Relaxed structures from a DFT study of interstitial H in amorphous In-Sc oxide (In:Sc = 5:1)

They can include metastable forms and reference structures, such as a clean host or a free molecule. Learned potentials proposed many of the starting structures, and made any amorphous part.

A periodic cell (HIn50O90Sc10, charge +1), relaxed in r2SCAN:
151
Lattice="12.5075 0 0 0 12.5075 0 0 0 12.5075" pbc="T T T"
O 0.393 11.517 0.301
Sc 10.878 12.329 0.546
O 0.46 5.587 0.639
O 11.093 7.622 0.675
O 5.383 10.931 0.667
O 8.421 3.251 0.836
In 7.424 11.489 0.823
In 8.131 5.424 0.862
In 2.126 6.899 1.008
O 6.531 1.102 1.104
O 3.704 8.411 1.103
In 12.441 9.399 1.053
O 10.467 10.226 1.113
In 4.517 0.366 1.233
O 11.604 3.213 1.2
In 1.214 3.67 1.173
O 7.906 7.637 1.329
In 5.739 7.674 1.282
O 9.067 0.185 1.464
O 5.966 5.564 1.581
O 2.855 11.553 1.572
In 4.588 3.921 1.99
O 2.756 5.1 2.174
In 11.617 6.189 2.196
Sc 4.178 10.157 2.212
In 1.135 12.432 2.192
In 8.145 1.87 2.339
O 9.633 5.644 2.298
O 4.033 1.946 2.444
O 0.685 7.739 2.363
O 11.595 0.422 2.545
O 1.244 2.166 2.67
O 7.926 10.447 2.852
H 6.809 5.907 3.024
O 5.657 8.819 3.012
Sc 11.558 2.537 3.062
O 0.005 10.398 3.055
In 10.07 10.495 3.121
In 7.911 8.208 3.437
O 4.969 11.827 3.403
O 12.027 4.61 3.552
O 9.575 2.653 3.768
O 6.877 2.825 3.811
O 7.342 6.099 3.844
O 9.911 8.591 4.043
In 1.167 8.89 4.019
In 5.181 1.565 4.137
In 9.278 4.794 4.062
O 3.134 9.646 4.089
O 4.531 3.945 4.159
In 3.003 5.474 4.289
O 1.569 12.369 4.338
In 6.718 11.009 4.494
In 11.988 12.267 4.674
In 1.856 2.01 4.783
O 12.183 1.893 4.925
O 4.727 6.502 4.91
O 1.593 6.898 4.902
O 10.068 11.542 4.883
Sc 6.042 4.906 5.105
In 4.78 8.565 5.074
O 6.792 0.53 5.159
O 6.928 8.86 5.225
In 3.332 11.525 5.191
O 10.393 6.067 5.337
O 1.837 4.101 5.414
In 8.141 2.166 5.539
In 12.411 5.232 5.497
O 3.728 1.134 5.593
O 8.108 4.321 5.753
O 0.246 9.124 5.853
In 10.777 8.19 5.962
O 5.134 10.78 5.996
O 7.789 11.081 6.734
O 9.659 1.462 6.751
O 11.849 12.255 6.84
Sc 1.684 7.575 6.893
O 3.729 8.396 6.921
O 1.475 1.951 7.005
In 11.803 1.985 6.989
O 5.441 4.786 6.997
Sc 9.761 11.643 6.953
O 11.355 4.093 7.052
In 9.33 5.398 7.136
O 12.392 6.653 7.114
O 9.075 7.601 7.146
In 7.502 9.016 7.209
O 2.405 11.264 7.208
In 6.15 12.397 7.179
In 2.567 3.791 7.416
In 0.317 10.568 7.538
O 7.011 1.812 7.579
O 2.68 5.904 7.621
O 10.673 9.758 7.581
In 2.862 0.684 8.004
In 4.688 6.598 7.952
O 6.362 7.713 8.37
O 1.436 8.989 8.356
O 3.849 2.54 8.465
In 5.879 3.424 8.524
O 8.163 4.175 8.555
Sc 3.484 9.727 8.559
O 4.659 12.051 8.633
In 8.946 2.041 8.716
In 12.098 5.228 8.731
O 9.368 12.388 8.867
O 11.404 1.91 9.025
O 10.199 6.126 8.98
O 1.396 4.12 9.14
Sc 9.842 8.259 9.086
O 8.255 9.635 9.149
O 4.564 5.059 9.616
O 3.487 7.782 9.564
O 0.2 11.107 9.705
O 1.886 1.027 9.911
In 2.479 5.856 9.911
In 11.241 0.043 9.956
O 0.552 6.716 10.058
In 8.66 5.324 10.246
O 5.122 9.768 10.165
O 5.741 2.261 10.259
In 6.796 8.516 10.347
In 0.591 8.961 10.275
In 0.47 2.603 10.417
Sc 8.482 11.266 10.374
O 2.683 10.227 10.497
O 11.064 8.512 10.644
O 8.849 2.482 10.738
O 11.669 4.247 10.666
O 8.562 7.442 10.676
In 5.187 11.752 10.72
In 3.704 2.388 10.838
O 7.079 12.42 11.17
In 1.761 11.908 11.254
Sc 3.674 8.583 11.397
O 10.111 11.545 11.38
O 7.115 4.816 11.53
In 5.134 5.391 11.615
In 11.655 6.285 11.576
O 3.767 0.409 11.721
O 11.625 1.319 11.695
O 5.564 7.524 11.722
O 3.194 6.281 11.838
In 7.011 2.419 11.868
O 1.97 3.04 11.856
O 7.881 9.91 11.918
O 9.794 5.321 12.019
In 10.346 3.165 12.067
O 1.345 8.567 12.201
In 9.402 8.599 12.44
O 4.809 3.458 12.471

A periodic cell (HIn50O90Sc10, charge +1), relaxed in HSE06:
151
Lattice="12.5075 0 0 0 12.5075 0 0 0 12.5075" pbc="T T T"
O 0.408 11.526 0.298
Sc 10.897 12.315 0.549
O 0.474 5.574 0.649
O 11.095 7.605 0.661
O 5.41 10.944 0.703
O 8.439 3.264 0.825
In 7.433 11.501 0.785
In 8.145 5.436 0.861
O 6.558 1.118 1.026
In 2.127 6.901 1.01
O 3.705 8.424 1.091
In 12.438 9.382 1.071
O 10.48 10.215 1.134
In 4.545 0.374 1.214
O 11.612 3.216 1.204
In 1.223 3.654 1.175
O 7.904 7.641 1.328
In 5.737 7.669 1.275
O 9.073 0.159 1.473
O 5.989 5.574 1.586
O 2.884 11.579 1.585
In 4.604 3.948 1.988
O 2.769 5.11 2.186
In 11.625 6.169 2.186
Sc 4.197 10.173 2.222
In 1.143 12.384 2.211
In 8.165 1.865 2.303
O 9.639 5.649 2.3
O 4.099 1.966 2.412
O 0.679 7.712 2.374
O 11.617 0.419 2.546
O 1.255 2.174 2.685
O 7.897 10.455 2.869
H 6.826 5.915 3.024
O 5.643 8.795 3.007
O 0.067 10.381 3.024
Sc 11.575 2.533 3.06
In 10.019 10.504 3.116
In 7.871 8.225 3.437
O 4.981 11.836 3.406
O 11.99 4.616 3.577
O 9.589 2.662 3.744
O 6.906 2.738 3.78
O 7.346 6.112 3.845
In 1.179 8.874 4.022
In 5.186 1.548 4.125
O 4.589 3.982 4.147
In 9.317 4.795 4.062
O 9.861 8.614 4.052
O 3.135 9.659 4.098
In 3.023 5.468 4.3
O 1.549 12.362 4.354
In 6.697 11.021 4.503
In 11.977 12.279 4.671
In 1.84 2.005 4.793
O 12.174 1.892 4.934
O 1.628 6.9 4.904
O 10.079 11.536 4.872
O 4.722 6.52 4.95
Sc 6.051 4.959 5.127
In 4.761 8.579 5.089
O 6.779 0.526 5.197
O 6.899 8.879 5.231
In 3.316 11.534 5.211
O 1.849 4.097 5.417
O 10.398 6.074 5.36
O 3.706 1.146 5.542
In 8.146 2.163 5.515
In 12.411 5.216 5.511
O 8.122 4.315 5.727
O 0.223 9.087 5.841
In 10.739 8.205 5.942
O 5.119 10.799 5.992
O 9.641 1.466 6.753
O 7.787 11.076 6.755
O 11.838 12.239 6.828
Sc 1.68 7.556 6.89
O 3.706 8.402 6.929
Sc 9.758 11.641 6.95
O 1.468 1.948 7.012
In 11.792 1.973 6.995
O 5.495 4.816 7.021
O 11.358 4.079 7.057
In 9.333 5.386 7.135
O 12.437 6.593 7.125
O 9.059 7.595 7.146
In 7.498 9.014 7.205
O 2.387 11.274 7.221
In 6.159 12.396 7.186
In 2.532 3.789 7.433
In 0.297 10.552 7.532
O 7.004 1.814 7.6
O 2.697 5.894 7.628
O 10.658 9.75 7.555
In 2.844 0.686 8.025
In 4.687 6.6 7.957
O 6.325 7.758 8.367
O 1.404 8.976 8.356
O 3.831 2.549 8.459
In 5.854 3.414 8.514
O 8.188 4.177 8.555
Sc 3.439 9.693 8.573
O 4.664 12.089 8.62
In 8.918 2.03 8.714
In 12.091 5.216 8.741
O 9.386 12.385 8.866
O 11.435 1.892 9.026
O 10.2 6.121 8.969
Sc 9.826 8.241 9.084
O 8.253 9.623 9.148
O 1.391 4.13 9.159
O 4.555 5.078 9.615
O 3.469 7.788 9.564
O 0.185 11.104 9.695
O 1.888 1.019 9.928
In 2.473 5.872 9.907
In 11.243 0.046 9.966
O 0.54 6.708 10.074
In 8.662 5.323 10.241
O 5.1 9.773 10.189
O 5.73 2.301 10.273
In 6.786 8.53 10.342
In 0.566 8.958 10.28
In 0.472 2.596 10.423
Sc 8.509 11.244 10.364
O 2.654 10.206 10.504
O 11.043 8.525 10.627
O 8.851 2.486 10.73
O 11.674 4.236 10.673
O 8.543 7.435 10.661
In 5.19 11.766 10.677
In 3.707 2.387 10.869
O 7.082 12.367 11.114
In 1.76 11.895 11.248
Sc 3.67 8.58 11.401
O 10.118 11.559 11.39
O 7.117 4.83 11.534
In 5.134 5.408 11.593
In 11.668 6.261 11.588
O 3.785 0.399 11.708
O 11.613 1.326 11.698
O 5.565 7.528 11.719
O 3.188 6.3 11.833
In 7.021 2.478 11.855
O 1.964 3.017 11.865
O 7.91 9.904 11.917
O 9.796 5.32 12.005
In 10.353 3.163 12.065
O 1.312 8.562 12.209
In 9.408 8.582 12.433
O 4.787 3.508 12.466

A periodic cell (HIn50O90Sc10, charge -1), relaxed in r2SCAN:
151
Lattice="12.5075 0 0 0 12.5075 0 0 0 12.5075" pbc="T T T"
O 0.41 11.525 0.332
O 5.359 10.907 0.622
Sc 10.873 12.312 0.576
O 11.159 7.651 0.699
O 8.412 3.238 0.848
O 0.459 5.663 0.783
In 7.417 11.46 0.798
In 8.116 5.413 0.939
In 2.204 6.926 0.974
O 3.765 8.441 1.02
In 12.499 9.464 1.021
O 6.556 1.067 1.067
O 10.486 10.22 1.133
In 4.545 0.358 1.221
O 11.629 3.178 1.182
In 1.203 3.739 1.217
In 5.773 7.665 1.249
O 5.87 5.558 1.348
O 7.931 7.609 1.333
O 9.073 0.166 1.46
O 2.844 11.568 1.564
In 4.595 3.926 1.958
In 1.199 0.096 2.148
O 2.788 5.126 2.173
O 0.98 8.025 2.205
Sc 4.154 10.142 2.189
In 8.16 1.836 2.334
O 9.729 5.549 2.275
O 4.052 1.941 2.422
In 11.655 6.363 2.413
O 11.647 0.475 2.496
O 1.291 2.216 2.683
O 7.864 10.448 2.803
O 5.609 8.78 2.998
Sc 11.548 2.587 3.075
In 9.993 10.421 3.153
O 12.318 10.386 3.234
O 4.973 11.824 3.367
O 12.183 4.549 3.535
In 7.791 8.069 3.5
O 9.574 2.66 3.768
O 6.894 2.779 3.77
O 7.406 6.066 3.936
H 11.801 7.335 3.95
In 1.12 8.888 4.045
In 5.181 1.582 4.129
O 4.574 3.966 4.104
In 9.142 4.823 4.052
O 3.108 9.681 4.081
O 9.672 8.651 4.209
In 3.044 5.467 4.297
O 1.578 12.388 4.288
In 6.701 10.997 4.477
In 11.968 12.209 4.584
In 1.836 2.014 4.806
O 9.983 11.628 4.842
O 12.177 1.856 4.917
O 1.75 6.968 4.905
Sc 6.109 4.954 5.034
O 4.737 6.507 5.002
In 4.708 8.568 5.061
O 6.777 0.516 5.161
O 6.825 8.884 5.238
In 3.317 11.552 5.166
O 1.873 4.101 5.438
O 10.347 5.92 5.399
In 8.163 2.112 5.524
In 12.377 5.149 5.497
O 3.721 1.161 5.573
O 8.073 4.213 5.805
In 10.807 8.08 5.904
O 0.28 9.076 5.921
O 5.101 10.821 5.991
O 7.783 11.05 6.733
O 9.661 1.423 6.77
O 11.852 12.203 6.777
Sc 1.699 7.571 6.881
O 3.737 8.405 6.942
Sc 9.762 11.605 6.918
O 1.474 1.934 7.018
In 11.803 1.915 6.989
O 5.442 4.743 6.97
O 11.407 4.021 7.092
O 12.422 6.59 7.087
O 9.091 7.56 7.127
In 9.286 5.335 7.152
In 7.519 8.969 7.175
O 2.39 11.265 7.193
In 6.149 12.37 7.184
In 2.565 3.785 7.438
In 0.314 10.545 7.537
O 7.019 1.766 7.598
O 2.683 5.901 7.643
O 10.682 9.719 7.566
In 4.71 6.561 7.898
In 2.858 0.672 8.022
O 6.42 7.609 8.328
O 1.454 8.993 8.393
O 3.84 2.531 8.481
In 5.888 3.412 8.505
Sc 3.516 9.755 8.53
O 8.18 4.123 8.596
O 4.64 12.052 8.617
In 8.931 1.982 8.732
In 12.096 5.194 8.751
O 9.383 12.333 8.859
O 11.429 1.855 9.037
O 10.202 6.088 8.964
Sc 9.845 8.232 9.05
O 8.27 9.59 9.121
O 1.406 4.113 9.175
O 4.58 5.069 9.615
O 3.467 7.803 9.566
O 0.227 11.08 9.735
O 1.882 1.024 9.925
In 2.493 5.876 9.901
In 11.233 0.003 9.981
O 5.221 9.723 10.016
O 0.508 6.669 10.11
O 5.752 2.261 10.235
In 0.511 8.894 10.24
In 8.681 5.31 10.266
In 6.825 8.448 10.3
Sc 8.461 11.22 10.363
In 0.47 2.578 10.453
O 2.946 10.427 10.5
O 11.007 8.548 10.642
O 11.663 4.212 10.702
O 8.586 7.411 10.672
In 5.097 11.668 10.721
In 3.707 2.392 10.844
O 8.862 2.386 10.767
O 7.021 12.332 11.12
In 1.763 11.901 11.268
Sc 3.711 8.634 11.354
O 10.079 11.539 11.398
O 7.142 4.767 11.521
In 5.165 5.378 11.631
O 3.767 0.442 11.739
O 11.639 1.28 11.707
In 11.67 6.196 11.693
O 5.568 7.53 11.68
O 3.196 6.227 11.827
In 6.995 2.434 11.861
O 1.958 3.035 11.902
O 7.898 9.867 11.918
O 9.782 5.299 12.047
In 10.326 3.132 12.098
O 1.439 8.678 12.068
O 4.822 3.401 12.448
In 9.441 8.584 12.443

A periodic cell (HIn50O90Sc10, charge -1), relaxed in HSE06:
151
Lattice="12.5075 0 0 0 12.5075 0 0 0 12.5075" pbc="T T T"
O 0.437 11.533 0.343
O 5.39 10.919 0.65
Sc 10.889 12.296 0.584
O 11.169 7.629 0.67
O 8.425 3.247 0.83
O 0.475 5.66 0.821
In 7.436 11.457 0.775
In 8.123 5.424 0.922
O 6.586 1.077 0.989
In 2.217 6.935 0.994
O 3.773 8.464 1.01
In 0 9.462 1.018
O 10.512 10.204 1.146
In 4.581 0.369 1.198
O 11.637 3.187 1.186
In 1.212 3.731 1.222
In 5.778 7.674 1.239
O 5.884 5.574 1.343
O 7.932 7.609 1.332
O 9.08 0.152 1.456
O 2.877 11.605 1.585
In 4.612 3.951 1.965
In 1.225 0.11 2.158
O 2.801 5.136 2.188
O 1.012 8.069 2.197
Sc 4.178 10.165 2.197
In 8.178 1.831 2.293
O 9.714 5.546 2.274
O 4.114 1.958 2.393
In 11.637 6.34 2.411
O 11.676 0.48 2.489
O 1.312 2.224 2.693
O 7.875 10.441 2.817
O 5.601 8.768 2.994
Sc 11.555 2.584 3.076
In 9.997 10.39 3.164
O 12.301 10.375 3.267
O 5.015 11.839 3.352
In 7.773 8.078 3.501
O 12.151 4.537 3.559
O 6.914 2.691 3.737
O 9.578 2.672 3.745
H 11.807 7.312 3.916
O 7.418 6.082 3.966
In 1.129 8.893 4.049
In 5.195 1.539 4.108
O 4.622 4.01 4.096
In 9.143 4.83 4.053
O 3.114 9.706 4.09
O 9.663 8.63 4.215
In 3.057 5.469 4.311
O 1.57 12.386 4.293
In 6.702 11.004 4.472
In 11.963 12.202 4.571
In 1.825 2.009 4.82
O 9.985 11.619 4.835
O 12.172 1.844 4.922
O 1.786 6.989 4.897
O 4.731 6.533 5.035
Sc 6.105 5.007 5.064
In 4.697 8.588 5.076
O 6.782 0.504 5.195
O 6.811 8.904 5.236
In 3.296 11.558 5.196
O 1.883 4.099 5.444
O 10.34 5.911 5.418
O 3.711 1.164 5.523
In 8.172 2.105 5.491
In 12.357 5.114 5.512
O 8.07 4.196 5.786
In 10.786 8.076 5.911
O 0.268 9.042 5.918
O 5.094 10.838 5.971
O 9.643 1.429 6.774
O 7.781 11.042 6.76
O 11.843 12.182 6.762
Sc 1.69 7.558 6.871
O 3.712 8.417 6.948
Sc 9.759 11.601 6.908
O 1.475 1.926 7.022
In 11.795 1.893 6.992
O 5.481 4.775 7
O 11.421 3.997 7.103
O 12.442 6.548 7.081
O 9.069 7.548 7.129
In 9.266 5.325 7.15
In 7.513 8.967 7.169
O 2.372 11.275 7.209
In 6.156 12.361 7.184
In 2.527 3.786 7.456
O 10.666 9.702 7.539
In 0.294 10.529 7.531
O 7 1.76 7.622
O 2.687 5.898 7.651
In 4.698 6.565 7.911
In 2.846 0.673 8.049
O 6.378 7.653 8.32
O 1.416 8.98 8.396
O 3.82 2.544 8.477
In 5.86 3.402 8.496
O 8.187 4.126 8.593
Sc 3.473 9.724 8.55
O 4.643 12.076 8.603
In 8.887 1.963 8.725
In 12.084 5.186 8.756
O 9.4 12.328 8.857
O 11.482 1.828 9.037
O 10.197 6.077 8.951
Sc 9.82 8.215 9.05
O 8.26 9.576 9.119
O 1.396 4.13 9.191
O 4.559 5.095 9.625
O 3.435 7.814 9.572
O 0.217 11.085 9.729
O 1.894 1.021 9.947
In 2.479 5.895 9.906
In 11.232 0.007 9.992
O 5.198 9.716 10.04
O 0.478 6.661 10.131
O 5.739 2.303 10.249
In 0.472 8.888 10.241
In 8.683 5.3 10.261
In 6.813 8.453 10.293
Sc 8.487 11.196 10.354
In 0.475 2.569 10.457
O 2.939 10.428 10.5
O 10.966 8.612 10.613
O 8.861 2.402 10.749
O 11.669 4.193 10.711
O 8.566 7.396 10.654
In 5.1 11.674 10.685
In 3.709 2.393 10.877
O 7.025 12.277 11.06
In 1.758 11.887 11.26
Sc 3.702 8.639 11.361
O 10.083 11.562 11.41
O 7.139 4.783 11.519
In 5.157 5.395 11.626
O 3.791 0.434 11.727
O 11.629 1.284 11.714
In 11.694 6.137 11.723
O 5.565 7.535 11.676
In 7.004 2.484 11.846
O 3.181 6.249 11.832
O 1.952 3.027 11.91
O 7.931 9.861 11.92
O 9.786 5.288 12.032
In 10.332 3.117 12.097
O 1.416 8.693 12.053
In 9.459 8.572 12.426
O 4.802 3.445 12.45

A periodic cell (HIn50O90Sc10, charge +1), relaxed in r2SCAN:
151
Lattice="12.5075 0 0 0 12.5075 0 0 0 12.5075" pbc="T T T"
O 0.394 11.525 0.312
O 0.437 5.61 0.617
Sc 10.862 12.335 0.574
O 11.082 7.639 0.692
O 5.383 10.919 0.694
O 8.379 3.266 0.847
In 8.068 5.425 0.915
In 7.418 11.488 0.853
In 2.106 6.918 0.986
O 6.519 1.105 1.136
O 3.693 8.429 1.091
In 12.427 9.414 1.066
O 10.451 10.235 1.132
In 4.513 0.363 1.23
O 11.579 3.233 1.204
In 1.183 3.69 1.156
O 7.898 7.621 1.344
In 5.753 7.708 1.252
O 5.82 5.587 1.385
O 9.053 0.2 1.476
O 2.85 11.562 1.594
In 4.563 3.917 1.952
O 2.716 5.088 2.12
In 11.609 6.191 2.196
Sc 4.173 10.154 2.217
In 1.142 12.492 2.171
In 8.13 1.889 2.348
O 9.642 5.609 2.292
O 0.685 7.749 2.37
O 11.599 0.458 2.536
O 4.026 1.944 2.452
O 1.237 2.188 2.662
O 7.907 10.404 2.842
O 5.615 8.761 3.041
Sc 11.537 2.572 3.067
In 10.036 10.422 3.148
O 12.461 10.393 3.097
O 4.981 11.827 3.412
O 12.116 4.627 3.533
In 7.875 8.071 3.5
O 9.549 2.677 3.765
H 5.225 6.737 3.823
O 6.845 2.865 3.865
O 7.367 6.083 3.995
In 1.163 8.896 4.028
In 5.189 1.539 4.121
O 4.517 4.038 4.103
In 9.172 4.861 4.077
O 9.881 8.54 4.073
O 3.115 9.692 4.101
In 2.923 5.426 4.217
O 1.547 12.389 4.322
In 6.757 11.013 4.492
In 11.953 12.263 4.632
O 4.738 6.614 4.656
In 1.831 2.011 4.778
O 12.157 1.905 4.926
O 1.691 6.934 4.902
O 10.029 11.537 4.877
Sc 6.187 4.804 5.025
O 6.813 0.528 5.141
In 4.761 8.723 5.147
O 6.908 8.893 5.246
In 3.309 11.572 5.179
O 1.814 4.094 5.42
O 10.39 6.036 5.36
In 8.191 2.121 5.536
In 12.363 5.165 5.516
O 3.724 1.164 5.574
O 8.149 4.226 5.82
O 0.241 9.081 5.866
In 10.777 8.16 5.975
O 5.116 10.814 5.992
O 7.787 11.089 6.739
O 9.673 1.419 6.778
O 11.855 12.231 6.804
O 5.481 4.86 6.928
Sc 1.693 7.544 6.894
O 3.759 8.353 6.932
O 1.469 1.941 7.001
In 11.805 1.951 7
Sc 9.768 11.635 6.964
O 11.336 4.059 7.087
O 12.422 6.597 7.104
In 9.319 5.38 7.163
O 9.078 7.589 7.163
In 7.524 9.018 7.219
O 2.406 11.264 7.198
In 6.16 12.412 7.179
In 2.551 3.79 7.415
In 0.318 10.556 7.529
O 7.017 1.818 7.57
O 2.712 5.891 7.629
O 10.676 9.746 7.588
In 2.862 0.687 8.001
In 4.723 6.588 8.014
O 1.443 8.98 8.345
O 3.86 2.553 8.429
O 6.378 7.736 8.391
In 5.882 3.455 8.495
O 8.149 4.174 8.593
Sc 3.48 9.722 8.572
O 4.659 12.068 8.618
In 8.934 2.033 8.732
In 12.093 5.212 8.749
O 9.368 12.379 8.884
O 11.416 1.892 9.037
O 10.199 6.127 8.995
Sc 9.843 8.264 9.101
O 1.397 4.11 9.15
O 8.267 9.655 9.158
O 4.592 5.056 9.63
O 3.491 7.785 9.562
O 0.198 11.106 9.701
O 1.9 1.034 9.91
In 2.481 5.849 9.913
In 11.236 0.037 9.982
O 0.554 6.71 10.056
O 5.739 2.239 10.22
O 5.113 9.797 10.153
In 8.646 5.352 10.27
In 0.596 8.954 10.269
In 0.458 2.6 10.434
In 6.8 8.551 10.353
Sc 8.484 11.275 10.4
O 2.669 10.219 10.487
O 11.077 8.495 10.648
O 11.653 4.247 10.676
O 8.563 7.466 10.689
In 5.195 11.786 10.694
In 3.703 2.379 10.823
O 8.844 2.44 10.76
In 1.755 11.904 11.249
O 7.077 12.428 11.198
Sc 3.679 8.591 11.398
O 10.115 11.531 11.401
O 7.109 4.799 11.525
In 11.623 6.307 11.569
O 3.761 0.396 11.721
O 11.618 1.322 11.714
In 5.135 5.394 11.663
O 5.557 7.559 11.696
O 3.188 6.29 11.828
In 6.983 2.428 11.86
O 1.966 3.035 11.858
O 7.872 9.914 11.936
O 9.769 5.336 12.046
In 10.318 3.184 12.076
O 1.328 8.583 12.207
O 4.809 3.397 12.445
In 9.378 8.594 12.476

A periodic cell (HIn50O90Sc10, charge +1), relaxed in HSE06:
151
Lattice="12.5075 0 0 0 12.5075 0 0 0 12.5075" pbc="T T T"
O 0.415 11.547 0.324
O 0.44 5.612 0.621
Sc 10.873 12.327 0.585
O 11.072 7.632 0.69
O 5.418 10.93 0.742
O 8.392 3.283 0.837
In 7.437 11.495 0.829
In 8.081 5.435 0.91
In 2.098 6.933 0.981
O 6.546 1.131 1.067
O 3.691 8.451 1.077
In 12.416 9.412 1.094
In 4.549 0.37 1.204
O 11.588 3.243 1.21
In 1.185 3.693 1.152
In 5.74 7.704 1.25
O 10.455 10.23 1.155
O 7.886 7.617 1.35
O 5.824 5.596 1.372
O 9.055 0.2 1.479
O 2.878 11.598 1.601
In 4.558 3.941 1.943
O 2.711 5.1 2.123
In 1.171 0.015 2.168
In 11.61 6.176 2.185
Sc 4.184 10.177 2.226
In 8.134 1.901 2.32
O 9.645 5.613 2.295
O 4.088 1.958 2.416
O 0.676 7.734 2.382
O 11.63 0.468 2.529
O 1.255 2.208 2.67
O 7.896 10.407 2.856
O 5.598 8.739 3.039
Sc 11.543 2.575 3.067
O 12.454 10.366 3.112
In 10.011 10.402 3.16
O 4.999 11.838 3.41
In 7.834 8.077 3.508
O 12.088 4.632 3.553
O 9.549 2.689 3.746
H 5.239 6.769 3.848
O 6.852 2.825 3.855
O 7.377 6.084 4.005
In 1.167 8.887 4.035
In 5.195 1.518 4.103
O 4.54 4.075 4.081
In 9.18 4.876 4.08
O 9.829 8.539 4.092
O 3.109 9.716 4.107
In 2.937 5.431 4.221
O 1.538 12.393 4.315
In 6.739 11.018 4.486
In 11.953 12.258 4.611
O 4.755 6.63 4.676
In 1.817 2.012 4.789
O 12.151 1.899 4.93
O 1.775 6.974 4.901
O 10.042 11.533 4.868
Sc 6.191 4.816 5.029
O 6.817 0.523 5.157
In 4.735 8.734 5.159
In 3.291 11.584 5.198
O 6.877 8.909 5.253
O 1.822 4.098 5.423
O 10.386 6.028 5.391
O 3.708 1.175 5.524
In 8.198 2.12 5.518
In 12.336 5.108 5.537
O 8.153 4.218 5.806
O 0.218 9.031 5.866
In 10.743 8.162 5.964
O 5.104 10.833 5.975
O 9.656 1.419 6.786
O 7.787 11.083 6.76
O 11.851 12.207 6.782
O 5.51 4.866 6.937
Sc 1.695 7.52 6.886
O 3.749 8.36 6.943
O 1.469 1.941 7.003
In 11.797 1.923 7.005
Sc 9.768 11.632 6.956
O 11.328 4.027 7.104
O 12.479 6.513 7.1
In 9.31 5.363 7.169
O 9.063 7.581 7.169
In 7.522 9.017 7.215
O 2.387 11.277 7.208
In 6.169 12.409 7.167
In 2.528 3.792 7.429
In 0.3 10.534 7.525
O 7.008 1.814 7.584
O 2.738 5.883 7.64
O 10.661 9.734 7.566
In 2.846 0.69 8.023
In 4.733 6.584 8.015
O 1.421 8.965 8.343
O 3.843 2.561 8.43
O 6.35 7.775 8.386
In 5.861 3.447 8.489
O 8.149 4.177 8.594
Sc 3.442 9.683 8.584
O 4.668 12.108 8.593
In 8.897 2.014 8.732
In 12.09 5.194 8.76
O 9.391 12.375 8.886
O 11.47 1.86 9.039
O 10.199 6.112 8.982
Sc 9.825 8.241 9.103
O 1.402 4.118 9.168
O 8.267 9.642 9.16
O 4.598 5.077 9.632
O 3.485 7.79 9.563
O 0.186 11.095 9.696
O 1.908 1.017 9.931
In 2.483 5.865 9.908
In 11.244 0.036 9.998
O 0.552 6.699 10.067
O 5.732 2.266 10.232
O 5.098 9.812 10.169
In 8.647 5.344 10.267
In 6.791 8.563 10.346
In 0.579 8.947 10.274
In 0.464 2.591 10.44
Sc 8.516 11.252 10.394
O 2.64 10.191 10.496
O 11.068 8.473 10.63
In 5.212 11.812 10.634
O 8.846 2.463 10.748
O 11.663 4.238 10.683
O 8.544 7.455 10.677
In 3.705 2.376 10.851
O 7.09 12.38 11.149
In 1.761 11.884 11.249
Sc 3.687 8.591 11.4
O 10.129 11.537 11.413
O 7.112 4.813 11.531
In 11.628 6.305 11.573
O 3.79 0.381 11.703
O 11.598 1.331 11.722
In 5.137 5.413 11.653
O 5.56 7.571 11.696
In 6.992 2.484 11.847
O 3.185 6.314 11.825
O 1.957 3.002 11.873
O 7.899 9.907 11.938
O 9.773 5.337 12.03
In 10.33 3.185 12.074
O 1.28 8.586 12.223
O 4.783 3.441 12.434
In 9.372 8.574 12.482
